calcium strontium titanium oxide Ca2SrTi2O7 (I4/mmm), at the lattice parameters of Ca2SrHf2O7
functional: HSE
calculated band gap: 3.04 eV

NbWSSe3 (P3m1), at 8 GPa
functional: optPBE-vdW
remark: without LO-TO splitting
highest zone-center phonon: 403 cm⁻¹

intermetallic CoCu (P63/mmc)
functional: SOGGA
density of states within about 0.4 eV of the Fermi level: 1.029 states/eV per atom
spin polarisation near the Fermi level: -64.06 %
largest spin moment on one atom: 1.558 μB

ScBiSbInO6 (R3), at 4 GPa
functional: r²SCAN
lowest optical phonon at the zone centre (negative if imaginary): 88.72 cm⁻¹
mean electronic relative permittivity: 5.097
long-wavelength refractive index (mean over directions): 2.258
birefringence (extraordinary less ordinary index): -0.103

Al3PAs2 (I-4m2)
functional: SG4
lowest optical phonon at the zone centre (negative if imaginary): 82.96 cm⁻¹
mean electronic relative permittivity: 9.286
long-wavelength refractive index (mean over directions): 3.047

strontium calcium hafnium nitride SrCaHf2N4 (P4mm)
functional: HSE
calculated smallest direct gap: 2.748 eV

Ba2GeO4 (Pnma)
functional: HSE
density: 5.724 g/cm³
mean distance to the nearest neighbour: 1.996 Å
lattice constant a: 7.577 Å
lattice constant b: 5.952 Å
lattice constant c: 10.58 Å
mean distance from Ge to its 4 nearest neighbours: 1.757 Å
measured: density 5.71 g/cm³ (orthorhombic)

lithium yttrium palladium silicide LiYPdSi (F-43m)
functional: r²SCAN
lattice constant a: 6.435 Å
density: 5.741 g/cm³
mean distance to the nearest neighbour: 2.787 Å

MgCd4SSe4 (Imm2)
functional: WC
electron effective mass: 0.10 electron masses

Cd3BeS2Se2 (R3m)
functional: HSE
remark: without LO-TO splitting
highest zone-center phonon: 600 cm⁻¹

aluminum gallium antimonide Al2GaSb3 (R3)
functional: PET-OMAD-S (machine-learned potential)
formation energy: -0.11 eV per atom

barium calcium arsenide BaCaAs2 (P-6m2), ε_[1-100] = +1%, uniaxial
functional: PET-OMat-S+D3(BJ) (machine-learned potential)
volume: 30.9 Å³ per atom

yttrium phosphide YP2 (P6/mmm)
functional: HSE
remark: without LO-TO splitting
highest zone-center phonon: 208 cm⁻¹

Hg2Mg4S3Se3 (P3m1)
functional: SOGGA
lowest optical phonon at the zone centre (negative if imaginary): 19.50 cm⁻¹

barium lutetium oxide Ba3Lu2O7 (I4/mmm), biaxially strained by +2% in the (110) plane, cell otherwise fixed
functional: r²SCAN
mean distance to the nearest neighbour: 2.326 Å
shortest distance from Ba to its first shell of neighbours: 2.673 Å
longest distance from Ba to its first shell of neighbours: 3.098 Å

TiWSSe3 (P3m1)
functional: r2SCAN+D3(BJ)
volume: 20.5 Å³ per atom